1. low-density amorphous InGaZnO4 (5.24 g/cm³), O atom (neighbours Zn at 1.97 Å (which has 4 O), Zn at 1.98 Å (4 O), In at 2.15 Å (5 O), In at 2.22 Å (6 O); 2.53 Å from the defect) at an O vacancy (charge +1; the missing O was bonded to 2 In and 1 Zn; nearest metals In at 2.0 Å, In at 2.0 Å, Zn at 2.2 Å, Zn at 3.1 Å and Ga at 3.1 Å): LAK on r2SCAN geometries (remark: a learned potential made the glass; this form is never the stable one in HSE06) net s spin on the atom (in its PAW sphere) 0.007 electrons, net p spin on the atom (in its PAW sphere) 0.060 electrons
2. alpha-quartz SiO2 [P3221], vacancy of Si, net spin 1 μB at charge -1 and 0 μB at charge -2, in a metastable form at charge -2: HSE (remark: one charge is never the lowest (negative U)) mass-weighted displacement ΔQ between the charge states (-1/-2) 4.78 amu^½ Å, largest displacement of an atom between the charge states (-1/-2) 0.60 Å